Calculated properties

c-BN, S$_\text{N}$–V$_\text{B}$ center, charge -1, spin 1/2, about C3v symmetry, nucleus: B with 3 N at 1.54 to 1.57 Å and 1 S at 1.84 Å, 1.84 Å from the atom with the most spin, mean of 3 alike | HSE06 (remark: in a test radical the isotropic part was over 25% off the all-electron value) | isotropic ¹¹B hyperfine coupling a: -3.13 MHz | axial ¹¹B hyperfine coupling b (A∥ = a + 2b): 1.37 MHz